Simulation summary

LiLuS₂ (R3̄m) | HSE06 | me*: 0.42 m_e